Simulation summary

[DFT-PBE] CaGa₂As₂ (space group R3̄m): atomic volume = 23.7 Å³ per atom
[DFT-PBE] Nb₅SiC₆ (space group P31m): atomic volume = 12.7 Å³ per atom